First-principles data

In the lab, B2O3 (P3121) shows a band gap of 9.0 eV (α, hexagonal). HSE06 gives α-B2O3 a calculated bandgap of 8.51 eV.
r2SCAN gives PtRh2La3 [R-3c, rhombohedral] a crystal density of 8.89 g/cm³, a formation energy ΔE_cp relative to the most competing phases of 7 meV per atom, an atomization energy per atom of 5.68 eV atom⁻¹ and a density of states at the Fermi level of 0.69 per eV per atom.
HSE06 predicts that Ag15CrCs48Te16 [I4mm, tetragonal] has a calculated bandgap of 1.00 eV.
r2SCAN gives Be2Sr2Si15 [R3, rhombohedral] a magnetization M of 0.00 μ_B/atom.